Calculated properties

## Ba<sub>4</sub>AsBiO (I4mm)
r2SCAN+D3(BJ)-ATM results
conduction-band effective mass: 0.24 m0